First-principles data

At the r²SCAN+rVV10 level, a regular Ge–O bond in the interfacial region of GeO2 on Ge(001) (1.4 Å into the amorphous GeO2 from interface 1, total charge 0, reaction: Ge-O + H2 → Ge-H + H-O) (remark: one path at one site in one model; may include a change elsewhere in the stack; not checked against measurements) shows an IS energy referenced to the separated reactants, neutral site and gas-phase H2 of 0.01 eV, a saddle-point energy relative to the neutral site and H2 at infinite separation of 1.53 eV and an energy change from the isolated neutral site and gaseous H2 to the final state of -0.15 eV. According to RPBE, a regular Si-N bond near the interface of nitrided SiO2 on Si0.75Ge0.25(110) strained to Si (0.2 Å into the amorphous SiO2 from interface 1, total charge 0, reaction: Si-N + H2 → Si-H + H-N) (remark: one path at one site in one model; may include a change elsewhere in the stack; not checked against measurements) has an IS energy referenced to the separated reactants, neutral site and gas-phase H2 of 1.47 eV, a saddle-point energy relative to the neutral site and H2 at infinite separation of 2.46 eV and an energy change from the isolated neutral site and gaseous H2 to the final state of 0.71 eV. At the DFT-HSE06 level, oxygen vacancy near the interface of (1-100)-oriented GaN with SiO2 (0.7 Å into the amorphous SiO2 from interface 1, total charge 0, reaction: the O vacancy + H2 → 2 H on its cations) (remark: one path at one site in one model; an end point may not be fully relaxed; the path dips below its start; not checked against measurements) shows an IS energy referenced to the separated reactants, neutral site and gas-phase H2 of 0.37 eV.